Calculated properties

## Al4 C5 Zr2(10-11) surface [R-3m], C termination above Zr and Al
r²SCAN results
direction-averaged surface stress (tensile positive): -0.4 N/m